DFT results

Within r2SCAN, Y₆AsN₂S₂ (space group C2/m, no. 12) is found to have an atomic volume of 20 Å³/atom.

Within r2SCAN, Li2RhGa (space group F-43m) is found to have a bulk elastic modulus of 90 GPa.

BaLa₂S₄ (space group I4̄2d, no. 122) was studied in HSE06, where its theoretical electronic band gap equals 3.0 eV.

Within r2SCAN, Y₂Fe₁₇C₃ (space group R3̄m, no. 166) is found to have a Bader partial charge averaged over Y sites of 1.78 e, a Bader partial charge averaged over Fe sites of 0.05 e and a Bader partial charge averaged over C sites of -1.45 e.

Within r2SCAN, NaErP₂S₆ (space group P1̄, no. 2) is found to have an Er 5d electron count per atom (filled states) of 1.7, a P 3p electron count per atom (filled states) of 2.9, a S 3p electron count per atom (filled states) of 4.6 and a S 3p-band center vs. VBM (occupied states) of -2.24 eV.

IrZn2 (space group Pnma) was studied in r2SCAN, where its density of states at the Fermi level equals 0.30 per eV per atom.

Fe4GaSb12 (space group Im-3) was studied in r2SCAN (remark: metallic, and in good metals electrons carry most of the heat), where its Pugh's ratio B/G equals 1.47, its v_l equals 4.36 km s⁻¹, its transverse acoustic velocity equals 2.60 km s⁻¹, its average acoustic velocity equals 2.88 km s⁻¹, its T_D equals 301 K and its κ_L,min equals 0.66 W/(m K).

Within r2SCAN+rVV10, La6Sn2SbSe3 (space group C2/m) is found to have a Drude plasma frequency of 2.51 eV, an RMS Fermi velocity of 5.55 ×10⁵ m/s, a ρ·λ of 44.3 ×10⁻¹⁶ Ω m², a minimum unscreened plasma frequency of 2.16 eV, a Drude plasma energy (maximum over directions) of 2.73 eV and a product of resistivity and electron mean free path along the most favourable axis of 37.7 ×10⁻¹⁶ Ω m².